Compound & Symmetry & Case & Functional & Remark & Result \\
\hline
the gas-phase dissociation SbOF → SbF + O & - & - & ωB97M-V//ωB97X-D3(BJ) & not checked against measurements & bond dissociation energy at 0 K 4.59 eV \\
HfO2 & Pca21 & vacancy-mediated N diffusion on the O sublattice, path: the lowest for long-range travel along one line, charge +1 & hybrid DFT (HSE06) & not checked against measurements & migration barrier 1.31 eV \\
(La,Ga):Hf0.5Zr0.5O2, tetragonal P42/nmc, 3.12% La plus 3.12% Ga cation-site substitution with compensating vacancies on 1.56% of O sites & - & fully relaxed, single Hf15Zr15LaGaO63 SQS & r2SCAN+rVV10 & - & mean Bader charge of La 2.15 e; mean Bader charge of Hf 2.74 e; mean Bader charge of Zr 2.69 e; mean Bader charge of Ga 2.00 e; mean Bader charge of O -1.36 e \\
tetragonal (P42/nmc) ZrO2 with Si on 18.8% of the cation sites & - & stress-free, one quasi-random Zr26Si6O64 cell & HSE06 on r2SCAN+rVV10 geometries & the same calculation in r2SCAN+rVV10 missed its lab check; the monoclinic phase is strongly distorted; a more distorted form of the stress-free monoclinic phase is lower; the tetragonal cell is distorted, and is tetragonal only on average & energy relative to the monoclinic phase -48.0 meV per formula unit \\
bare Mo(110) surface & - & N atom (in C2H6N; bonded to 2 C, and to 2 Mo of the surface) of reacted Ta(NMe2)5 (split into C8H24N4Ta (on Mo) and C2H6N (on Mo)), surface coverage 0.89 nm⁻² & r2SCAN ΔSCF on r2SCAN+rVV10 geometries & its lab check passed, but had no case like this; other products may be lower & core-level N 1s binding energy (from the Fermi level, calibrated to one measured line) 398.48 eV \\
SrF2(111) slab & - & reaction Sr(CH3)* + F* + CH4(g) → Sr(CH3)2* + HF(g) at a top Sr atom (originally bonded to 7 F), 1.29 nm² supercell & r2SCAN+rVV10 & not checked against measurements & reaction energy of the ligand's uptake 3.22 eV \\
removal of one chlorine atom from an isolated Si2H5Cl molecule to leave Si2H5 & - & parent molecule: chlorodisilane & CCSD(T)//ωB97X-D3(BJ) & not checked against measurements & bond dissociation energy at 0 K 4.48 eV \\
clean copper (111) surface & - & ordered monolayer of the carboxylic acid C9H18O2 (R-COOH → RCOO* + ½ H2, R = octyl), 5.21 molecules/nm², 2 per cell & rev-vdW-DF2 & this kind of calculation missed its lab check & monolayer thickness (from the uncoated surface's top atom to the molecules', not counting H) 11.9 Å \\
NiSi & Pnma & Nb_Si & r2SCAN + defect scattering theory & not checked against measurements & residual resistivity in the dilute limit (averaged over directions) 34.7 μΩ cm per at.%; residual resistivity in the dilute limit (along a) 28.6 μΩ cm per at.%; residual resistivity in the dilute limit (along b) 40.2 μΩ cm per at.%; residual resistivity in the dilute limit (along c) 35.2 μΩ cm per at.% \\
gas-phase dissociation WF6(PMe3)⁺ (in loosely held pieces) → WF6 + PMe3⁺ & - & - & ωB97M-V//ωB97X-D3(BJ) & not checked against measurements & dissociation energy at 0 K 1.21 eV \\
single gas-phase pair of neutral Mg and Ni atoms & - & lowest state found, referenced to the free atoms & scalar-relativistic CCSD(T) & not checked against measurements & interaction energy (0.45 Å apart) 903.4 eV; interaction energy (0.5 Å apart) 663.7 eV; interaction energy (0.6 Å apart) 381.3 eV; interaction energy (0.7 Å apart) 232.2 eV; interaction energy (0.8 Å apart) 141.9 eV; interaction energy (0.9 Å apart) 85.59 eV \\
Al & Fm-3m & Mn on Al's site at the coherent twin boundary on (111) & DFT (r2SCAN) & - & magnetic moment of Mn (on the site nearest the fault plane) 3.25 μB; magnetic moment of Mn (far from the fault) 3.24 μB \\
layered hexagonal (held flat) GaN with Lu on 50% of the cation sites & - & stress-free, one quasi-random Ga24Lu24N48 cell & DFT-LDA & the same calculation in HSE06 missed its lab check & calculated band gap (counting any defect levels) 1.2 eV \\
amorphous InGaZnO4 & - & O atom (neighbours Ga at 1.90 Å (which has 5 O), Zn at 2.01 Å (5 O), In at 2.12 Å (6 O), Zn at 2.44 Å (4 O), In at 2.64 Å (6 O); 2.62 Å from the defect) at interstitial H (charge -1; as H on metal; nearest metals Zn at 1.6 Å, In at 2.1 Å, Zn at 2.8 Å, In at 3.0 Å and Ga at 3.3 Å) & LAK ΔSCF on r2SCAN geometries & not checked against measurements; a learned potential made the glass; usually not the lowest form at this charge; without the cell's charged background, about 0.2 eV higher per unit of positive charge & core-level O 1s binding-energy shift (relative to its element's mean in the defect-free film) -0.57 eV \\
amorphous In-Ga oxide (In:Ga = 3:1) & - & In atom (with a share of the trapped electrons; neighbours O at 2.04, 2.11 and 2.16 Å; nearest metal In at 2.84 Å; 3.18 Å from the defect) at interstitial H (charge -1; as a hydroxyl; nearest metals In at 2.6 Å, In at 2.6 Å, In at 2.7 Å, Ga at 2.8 Å and Ga at 2.9 Å) & HSE06 ΔSCF on r2SCAN geometries & not checked against measurements; a learned potential made the glass; it may ionize in a larger cell; metals trap two of the electrons, and in HSE06 such forms are almost never as stable as charge +1; without the cell's charged background, about 0.2 eV higher per unit of positive charge & core-level In 3d binding-energy shift (relative to its element's mean in the defect-free film) -0.59 eV \\
fivefold-coordinated site on GaF3(01-12) & - & ligand transfer F* + SiCl4 → Cl* + SiFCl3, which hands Cl to a top Ga atom (originally bonded to 5 F), 2.01 nm² supercell & transition-state theory on ωB97M-V//r2SCAN+rVV10 & r2SCAN+rVV10 missed its lab check on barriers & log10 of the rate of crossing the barrier in s⁻¹ (from the gas at 1 Torr, per free site, 150 °C) 3.7; log10 of the rate of crossing the barrier in s⁻¹ (from the gas at 1 Torr, per free site, 250 °C) 3.0; log10 of the rate of crossing the barrier in s⁻¹ (from the gas at 1 Torr, per free site, 350 °C) 2.6; log10 of the rate constant of crossing the barrier in s⁻¹ (from the adsorbed state, 150 °C) 7.7; log10 of the rate constant of crossing the barrier in s⁻¹ (from the adsorbed state, 250 °C) 8.5; log10 of the rate constant of crossing the barrier in s⁻¹ (from the adsorbed state, 350 °C) 9.0 \\